crystal  symmetry  case  functional  energy of substitution [eV]
V4NbZr  F-43m  point defect Sc_Zr, substitution level 1/4  PET-MAD-S 1.6 (machine-learned potential)  0.59
Sn7Ru3  Im-3m  point defect Pd_Ru, substitution level 1/12  DFT (PBEsol)  -0.90